Task: estimate the PBEsol result for orthorhombic FeMnNiPt₆ (#42).
Answer: net magnetic moment μ 0.98 μ_B/atom